Computed values

Q: What does PET-MAD-S 1.6 (machine-learned potential) give for Cu$_{3}$TaS$_{2}$Te$_{2}$ in Cmm2 (under uniaxial strain of +1.5% in the [010] direction)?
A: The V/N is 23.8 Å³ per atom.

Q: What does PBEsol give for LiTiRhSn in F-43m (remark: doubtful)?
A: The harmonic mean of the directional hole effective masses is 1.091 m_e.

Task: estimate the PBEsol result for Ca$_{2}$PdIn in P4/mmm.
Answer: basal-plane resistivity scaling figure of merit (ρ$_{0λ}$) 13.52 10⁻¹⁶ Ω m², product of resistivity and electron mean free path along the c direction 10.02 10⁻¹⁶ Ω m², Hill-averaged Poisson ratio 0.309, speed of sound (longitudinal, polycrystalline) 3.816 km s⁻¹, S-wave velocity of the polycrystalline material 2.006 km s⁻¹ and θ$_{D}$ from the mean sound velocity 231.6 K

Q: What does PBEsol give for MgSe in P4$_{2}$/mnm (+2.25% shear, axes [001] and [110]) (remark: without LO-TO splitting)?
A: The highest optical phonon frequency at Γ is 310 cm^-1.

Task: estimate the r2SCAN result for ZnIn$_{2}$GeO$_{6}$ in R$\bar{3}$.
Answer: D$_{calc}$ 6.958 g/cc, mean nearest-neighbor separation 1.960 Å, lattice parameter a 5.343 Å, cell length c 13.43 Å and average Ge-site bond length (6 nearest neighbors) 1.903 Å

Task: estimate the r2SCAN result for Na2AlI3 in Immm (remark: without LO-TO splitting).
Answer: highest optical phonon frequency at Γ 137 cm^-1

Task: estimate the r²SCAN0 result for Zr2Te3SeCl4 in Cm.
Answer: computed E$_{g}$^dir 2.421 eV

Task: estimate the HSE06 result for Mo$_{2}$Si$_{2}$C in P6$_{3}$/mmc (lattice parameters set to Mo$_{2}$Ga$_{2}$C values).
Answer: computed energy gap 0.00 eV